Calculated properties

Calculations on Sc₆CSb (space group #148) with DFT (r2SCAN) yield an electronic density of states near the Fermi level (within about 0.2 eV) of 1.194 states/eV per atom.

Calculations on B2 GaCo (biaxially strained by +1.5% in the (111) plane) with AM05 yield an electronic density of states near the Fermi level (within about 0.2 eV) of 0.721 states/eV per atom, a mean magnitude of the group velocity on the Fermi surface of 2.626 10⁵ m/s, a strain-induced change in total energy of 6.436 meV atom⁻¹ and an average in-plane stress (σ_xx + σ_yy)/2 (tensile > 0) of 5.866 GPa.

Calculations on WLaO₄ (space group #65) with hybrid DFT (HSE06) yield an electronic density of states near the Fermi level (within about 0.2 eV) of 0.337 states/eV per atom, a Voigt–Reuss–Hill shear modulus of 56.04 GPa, a VRH-averaged elastic modulus E of 152.0 GPa, a ν_H of 0.356, an isotropic aggregate V_P of 5.798 km/s and a transverse elastic wave velocity in the polycrystal of 2.740 km/s.

Calculations on NaCu2LaAs2 (space group P-3m1) with TM yield an electronic density of states near the Fermi level (within about 0.2 eV) of 0.121 states/eV per atom.

With DFT (PBEsol), we obtain for In₃WMn₄ (space group #123) an electronic density of states near the Fermi level (within about 0.2 eV) of 0.874 states/eV per atom, a spin polarization near the Fermi level of -50.89 % and a maximum spin magnetic moment on a single atom of 2.850 Bohr magnetons.

With rMS-RPBEl, we obtain for FeMoTi₆ (space group #139) (uniaxial strain ∥ [001]: +1.5%) an electronic density of states near the Fermi level (within about 0.2 eV) of 1.257 states/eV per atom.

With hybrid DFT (HSE06), we obtain for Al₆Ag₂NiMo (space group #38) (uniaxial strain ∥ [100]: -3%) an electronic density of states near the Fermi level (within about 0.2 eV) of 0.224 states/eV per atom, a strain-induced change in total energy of 6.291 meV atom⁻¹ and an axial stress under uniaxial loading (tensile positive) of -4.205 GPa.

With BEEF-vdW, we obtain for Ir₃B₂ (space group #74) (uniaxial strain ∥ [001]: -1%) an electronic density of states near the Fermi level (within about 0.2 eV) of 0.367 states/eV per atom.

Calculations on Bi₃S₄ (space group #166) (+1.6% (0001) biaxial strain, out-of-plane dimension fixed) with vdW-DF-cx yield an electronic density of states near the Fermi level (within about 0.2 eV) of 0.331 states/eV per atom.

With MVS, we obtain for ordered FrPtBr₁.₅Cl₁.₅ (space group #166) (remark: doubtful: a missing or small moment may come from starting with too little spin, or none) an electronic density of states near the Fermi level (within about 0.2 eV) of 0.240 states/eV per atom.

With SCAN+rVV10, we obtain for Pt₄Co₂Fe₃Mn (space group #25) an electronic density of states near the Fermi level (within about 0.2 eV) of 0.618 states/eV per atom, a spin polarization near the Fermi level of -51.96 % and a maximum spin magnetic moment on a single atom of 3.605 Bohr magnetons.

Calculations on Cu₄BeS₅ (space group #160) with DFT (PBEsol) yield an electronic density of states near the Fermi level (within about 0.2 eV) of 0.626 states/eV per atom.

With HSE12+SOC, we obtain for Cd₃AuCa (space group #107) an electronic density of states near the Fermi level (within about 0.2 eV) of 0.416 states/eV per atom.

With rev-vdW-DF2, we obtain for PtSe2 (space group R-3m) an electronic density of states near the Fermi level (within about 0.2 eV) of 0.190 states/eV per atom.

Calculations on AgErTe₂ (space group #113) with PBEsol+U yield an electronic density of states near the Fermi level (within about 0.2 eV) of 0.538 states/eV per atom, a spin polarization near the Fermi level of -92.99 % and a maximum spin magnetic moment on a single atom of 2.941 Bohr magnetons.

With DFT (r2SCAN), we obtain for CrVP₈ (space group #5) (cell parameters taken from TiCrP₈) (remark: doubtful) an electronic density of states near the Fermi level (within about 0.2 eV) of 0.138 states/eV per atom, a spin polarization near the Fermi level of -23.86 % and a maximum spin magnetic moment on a single atom of 1.773 Bohr magnetons.

Calculations on Al₃NiPt₂Hf₃ (space group #189) (uniaxial strain ∥ [0001]: +0.8%) with DFT (r2SCAN) yield an electronic density of states near the Fermi level (within about 0.2 eV) of 0.281 states/eV per atom, a strain-induced change in total energy of 0.435 meV atom⁻¹ and an axial stress under uniaxial loading (tensile positive) of 0.714 GPa.

Calculations on CoNbTa₂Zr₂ (space group #12) (uniaxial strain ∥ [001]: +2%) with MS1 yield an electronic density of states near the Fermi level (within about 0.2 eV) of 0.731 states/eV per atom.

Calculations on CrPtPdNi (space group P2/m) with r2SCAN+rVV10 (remark: not the ground state) yield an electronic density of states near the Fermi level (within about 0.2 eV) of 1.108 states/eV per atom, a mean magnitude of the group velocity on the Fermi surface of 3.374 10⁵ m/s, a spin polarization near the Fermi level of 23.34 % and a maximum spin magnetic moment on a single atom of 3.447 Bohr magnetons.

With DFT (PBEsol), we obtain for Sc2AuIn3 (space group P3m1) an electronic density of states near the Fermi level (within about 0.2 eV) of 0.289 states/eV per atom.

Calculations on L12 Cu₃Pt with DFT (r2SCAN) yield an electronic density of states near the Fermi level (within about 0.2 eV) of 0.427 states/eV per atom.

Calculations on NbCo2Al3 (space group P4/mmm) with SCAN yield an electronic density of states near the Fermi level (within about 0.2 eV) of 0.505 states/eV per atom.

Calculations on Ni₃HfSi₄ (space group #6) (biaxially strained by -4.5% in the (010) plane) with hybrid DFT (HSE06) yield an electronic density of states near the Fermi level (within about 0.2 eV) of 0.314 states/eV per atom.

Calculations on GaCoPdHf (space group #216) with optB88-vdW yield an electronic density of states near the Fermi level (within about 0.2 eV) of 0.759 states/eV per atom, a mean magnitude of the group velocity on the Fermi surface of 3.397 10⁵ m/s, a spin polarization near the Fermi level of -13.76 % and a maximum spin magnetic moment on a single atom of 0.389 Bohr magnetons.

Calculations on AuRh₈ (space group #139) (biaxially strained by -3% in the (001) plane) with DFT (PBEsol) yield an electronic density of states near the Fermi level (within about 0.2 eV) of 1.512 states/eV per atom, a strain-induced change in total energy of 35.90 meV atom⁻¹ and an average in-plane stress (σ_xx + σ_yy)/2 (tensile > 0) of -14.51 GPa.

Calculations on NbTaPtTe₆ (space group #8) (biaxially strained by +1.5% in the (001) plane) with HSE12s yield an electronic density of states near the Fermi level (within about 0.2 eV) of 0.201 states/eV per atom.

Calculations on ZnFe₂CrN (space group #123) with AM05 yield an electronic density of states near the Fermi level (within about 0.2 eV) of 1.027 states/eV per atom, a spin polarization near the Fermi level of 2.71 % and a maximum spin magnetic moment on a single atom of 1.147 Bohr magnetons.

With WC, we obtain for W₂MoSe₃Te₃ (space group #156) (P = 4 GPa) an electronic density of states near the Fermi level (within about 0.2 eV) of 0.364 states/eV per atom.

Calculations on CoIr₂Cr (space group #59) with WC yield an electronic density of states near the Fermi level (within about 0.2 eV) of 0.926 states/eV per atom.

With DFT (r2SCAN), we obtain for Hf2NbAl (space group Cmcm) an electronic density of states near the Fermi level (within about 0.2 eV) of 0.748 states/eV per atom, a Voigt–Reuss–Hill shear modulus of 50.92 GPa, a VRH-averaged elastic modulus E of 134.7 GPa, a ν_H of 0.323, an isotropic aggregate V_P of 4.353 km/s and a transverse elastic wave velocity in the polycrystal of 2.228 km/s.

With r2SCAN+SOC, we obtain for Sc2AsSb (space group P4/mmm) an electronic density of states near the Fermi level (within about 0.2 eV) of 0.112 states/eV per atom.

With DFT (PBEsol), we obtain for RhSbS (space group #31) an electronic density of states near the Fermi level (within about 0.2 eV) of 0.050 states/eV per atom.